Computed values

Crystal; Case; Method; Remark; Mean Ga 2p core-level binding-energy shift over 22 Ga sites (relative to the Ga mean in the defect-free film) [eV]; Ga 2p BE shift vs. the defect-free film's Ga mean (lowest of 22 Ga sites) [eV]; Ga 2p core-level shift (CLS) from the mean Ga 2p BE of the defect-free film, maximum across the 22 sites that are Ga [eV]; Mean Zn 2p core-level binding-energy shift over 12 Zn sites (relative to the Zn mean in the defect-free film) [eV]; Zn 2p BE shift vs. the defect-free film's Zn mean (lowest of 12 Zn sites) [eV]; Zn 2p core-level shift (CLS) from the mean Zn 2p BE of the defect-free film, maximum across the 12 sites that are Zn [eV]
amorphous Ga-Zn oxide (Ga:Zn = 2:1); metal atom (of those within 4 Å) whose 1s level changes most at an O vacancy (charge +2); LAK ΔSCF on r²SCAN geometries; "not checked against measurements; a learned potential made the glass; without the cell's charged background, about 0.2 eV higher per unit of positive charge; some sites include a lasting rearrangement of the glass"; 0.58; -0.13; 1.11; 0.47; -0.42; 1.08